crystal; space group; method; total magnetic moment per atom [μB per atom]
Sr₂₄InSb₈O₃(BO₃)₇; P6̄m2, #187; r2SCANh; 0.00